Calculations on the scandium titanium nitride ScTi2N2 [P-3m1, No. 164] with r2SCAN+rVV10 yield a V/N of 12.0 A^3/atom.